{"formula": "delafossite CuInO2", "sg": "R-3m", "case": "+1.6% biaxial strain in the (10-10) plane, other dimensions held", "xc": "DFT-PBE", "remark": "doubtful: the gap is so narrow that the bands may be crossed or inverted", "theoretical energy band gap [eV]": 0.08}
{"formula": "ZrTaSi2", "sg": "No. 26", "xc": "DFT-r2SCAN", "DOS within ~0.4 eV of EF [states/eV per atom]": 0.400}
{"formula": "Cd2PCl", "case": "two-dimensional (2D) nanosheet", "xc": "MS2", "remark": "doubtful", "electron affinity [eV]": 4.40}
{"formula": "ZnSiS3", "sg": "No. 9", "case": "uniaxial [001] strain of +1.5%", "xc": "DFT-PBE", "theoretical energy band gap [eV]": 2.51}